First-principles data

| compound | space group | case | theory | remark | electron band mass [mₑ] |
|---|---|---|---|---|---|
| trigonal KTlZn$_{2}$P$_{2}$ | P$\bar{3}$m1, #164 | - | vdW-DF-cx | - | 0.32 |
| α-zinc pyrovanadate | C2/c, #15 | - | DFT-r2SCAN | doubtful | 2.76 |
| 3R-copper(I) aluminate | - | [0001] axis strained by +2%, remaining dimensions unchanged | DFT-r2SCAN | - | 0.68 |
| monoclinic C$_{5}$H$_{6}$N$_{4}$O | P2$_{1}$, #4 | - | r²SCAN+D3(BJ) | - | 4.14 |